First-principles data

r2SCAN meta-GGA run on Pt2PdNi (P4/mmm), H interstitial (H_i) finished: binding energy of one added H atom = -0.20 eV, volume that one added H atom takes up = 2.6 Å³, change of the cell's net moment with one H atom added = -0.22 μB, net moment lost on adding one H atom = 0.22 μB
r²SCAN+rVV10 run on tungsten hexaazide (W(N3)6) (P-3) finished: shear modulus = 6 GPa, Young's modulus = 16 GPa
r2SCAN meta-GGA run on PdOsEr2 (Fm-3m) finished: energy of formation = -0.7 eV per atom
the study of doping limits (r²SCAN, against HSE06's band edges) run on Sc7Au6AgO14 (P-1) finished: n-type doping limit below the conduction-band bottom = 1.94 eV, p-type doping limit above the valence-band top = -1.36 eV
r2SCAN meta-GGA run on Al24GeSi5O48 (P2/m) finished: energy of formation = -3.1 eV per atom
r2SCAN meta-GGA run on Nb12NaC9S6 (P-31m) finished: net moment = 0.0 μB per atom
r2SCAN meta-GGA run on V2W (Cmme) finished: energy of formation = 0.0 eV per atom
r2SCAN meta-GGA run on In3Pt5 (R3m) finished: energy of formation = -0.5 eV per atom
HSE06 hybrid DFT run on SnTi5Ag12S18 (P3) finished: computed band gap with spin-orbit coupling = 1.55 eV
r²SCANh run on 1T-MnO2 (P-3m1) finished: computed band gap = 3.3 eV [experiment: MnO2 (β, P42/mnm): band gap = 0.26 eV]
r²SCAN+rVV10 run on Zn2Mg9As4Te5 (R-3m) finished: shear modulus = 31 GPa
r²SCAN+rVV10 run on HgCu2SiO4 (I-42m) finished: largest atomic moment = 0.17 μB, magnetisation = 0.05 T, size of the spin polarisation at Fermi level = 87 %, lead of parallel spins over the best other order = 4 meV per magnetic atom